First-principles data

| compound | method | remark | solute segregation energy from the preferred site in bulk ruthenium (negative for binding) [eV] |
|---|---|---|---|
| platinum diffusion along the (10-11)[1-210] symmetric tilt grain boundary in hexagonal close-packed ruthenium | r2SCAN meta-GGA | this method missed its lab check | -0.07 |